Formula & Symmetry & Theory & Computed band gap [eV] \\
\hline
Na₈SrZnW₂N₈ & C2 & HSE & 2.63 \\
BaSrTa₂O₇ & Immm & an optimally tuned hybrid with spin-orbit coupling & 4.41 \\
Zn₂Be₃Te₅ & Cmc2₁ & DD-r2SCANH with spin-orbit coupling & 2.66 \\
B₇AsP₆ & C2 & HSE & 1.94 \\